- triclinic Ba2Ag2Se3 (space group P-1, #2), substitutional Ni on the Ag site (Ni(Ag)) (site 2 of 2), 1 out of 8: r2SCAN+rVV10 net spin magnetisation per cell 1 Bohr magnetons, maximum local spin moment 0.947 Bohr magnetons
- orthorhombic Na2ZnSn2S6 (space group Fdd2, #43), substitutional Sb on the Sn site (Sb(Sn)), 1 out of 8: LDA (remark: doubtful) net spin magnetisation per cell 0.205 Bohr magnetons, maximum local spin moment 0.042 Bohr magnetons
- tetragonal copper zinc tin selenide (space group I-42m, #121), substitutional Re on the Cu site (Re(Cu)), 1 out of 8: r2SCAN (remark: doubtful: the moment doesn't fit the electron count, so bands are partly filled on this k-mesh) net spin magnetisation per cell 0.741 Bohr magnetons, maximum local spin moment 0.315 Bohr magnetons
- wurtzite BP (space group P63mc), neutral B vacancy, 36-atom cell: HSE06 (remark: doubtful) net spin magnetisation per cell 0.250 Bohr magnetons, maximum local spin moment 0.065 Bohr magnetons